Calculated properties

When Cs2PdH2 (Pnnm) is calculated with DFT-PBEsol, the E_form is -0.26 eV atom⁻¹. When LaFeSi3 (I4mm) is calculated with DFT (r2SCAN), the E_form is -0.47 eV atom⁻¹. We ran optPBE-vdW on PtCuZn3 (C2/c) (remark: doubtful: it includes the strain energy of another functional's geometry) and found that its E_form is -0.26 eV atom⁻¹. When Ga6N2P3As (Cm) is calculated with DFT (r2SCAN), the E_form is -0.37 eV atom⁻¹. When Ru2RhCo2Al5 (Pm) is calculated with revTPSS (remark: doubtful: it includes the strain energy of another functional's geometry), the E_form is -0.72 eV atom⁻¹. When La2Mn2CGe2 (C2/m) is calculated with DFT (r2SCAN), the E_form is -0.46 eV atom⁻¹. When Zr2TiSn2Se10 (C2/m) is calculated with DFT (LDA) (remark: doubtful: it includes the strain energy of another functional's geometry), the E_form is -0.90 eV atom⁻¹. We ran GAM on a sheet of In8Te3Se3S2 (remark: doubtful: it includes the strain energy of another functional's geometry) and found that its E_form is -0.29 eV atom⁻¹. When InGaN2 (Pmc2_1) is calculated with DFT (r2SCAN), the E_form is -0.34 eV atom⁻¹. We ran DFT (LDA) on LaZn2As2 (P-3m1) (remark: doubtful: it includes the strain energy of another functional's geometry) and found that its E_form is -0.65 eV atom⁻¹. When Ti2RuSi2 (P4/mbm) is calculated with r2SCAN+rVV10 (remark: doubtful: it includes the strain energy of another functional's geometry), the E_form is -0.83 eV atom⁻¹. When MgLa2Co2 (C2/m) is calculated with PET-OMat-S (machine-learned potential), the E_form is -0.06 eV atom⁻¹.